Calculated properties

Q: What does DFT (r2SCAN) give for MoRhIr2 in Amm2?
A: The ρλ figure of merit along the worst transport axis is 10.5 ×10⁻¹⁶ Ω m².

Q: What does DFT (r2SCAN) give for Cu2 La2 Si1 in #65?
A: The La-5d N(E$_{F}$) per eV per La atom is 0.81, the La-4f N(E$_{F}$) per eV per La atom is 0.088, the Cu-3d N(E$_{F}$) per eV per Cu atom is 0.084 and the Si-3p N(E$_{F}$) per eV per Si atom is 0.45.

Task: estimate the DFT (r2SCAN) result for La1 Mg11 Ni1 in #12.
Answer: volume 22.5 Å^3/atom

Task: estimate the DFT (r2SCAN) result for Nb3Rh in Fm-3m.
Answer: real part of the relative permittivity at 633 nm -17 and dielectric loss factor ε″ at 633 nm wavelength 48

Q: What does DFT (r2SCAN) give for Cu4 Hf3 Sn4 in #121?
A: The shear elastic modulus is 59.0 GPa, the modulus of elasticity is 149 GPa, the Poisson ratio (ν) is 0.26, the theoretical density is 9.18 g/cm3, the K is 104 GPa and the universal anisotropy index (5G_V/G$_{R}$ + K$_{V}$/K$_{R}$ − 6) is 0.01.

Task: estimate the DFT (r2SCAN) result for As4 Ni1 Ru3 in #6.
Answer: ⟨q$_{Bader}$⟩(Ni) 0.20 e, ⟨q$_{Bader}$⟩(Ru) 0.02 e and ⟨q$_{Bader}$⟩(As) -0.07 e

Task: estimate the r2SCAN+rVV10 result for Br5 I7 Sr6 in #38.
Answer: volume 43.7 Å^3/atom

Task: estimate the DFT (r2SCAN) result for Co1 N4 Sr1 Zr2 in #63.
Answer: enthalpy of formation -1.35 eV/atom

Q: What does DFT (r2SCAN) give for Al3 Au1 Y3 in #12?
A: The magnetic polarization J is 0.035 T and the electron spin polarisation at ε$_{F}$ is 23 %.

Q: What does DFT (r2SCAN) give for Th2Ni17-type Yb$_{2}$Co$_{17}$?
A: The magnetization M is 1.57 μB per atom.
When Yb2Co17 (P63/mmc) is measured, the saturation moment per atom is 1.08 μB (Th2Ni17 type, 4.2 K).

Q: What does hybrid DFT (HSE06) give for K1 Na1 Se5 in #8?
A: The calculated band gap is 1.21 eV.

Q: What does DFT (r2SCAN) give for Ag1 In1 Pt2 in #123?
A: The real part of the relative permittivity at 633 nm is -5.7 and the dielectric loss factor ε″ at 633 nm wavelength is 20.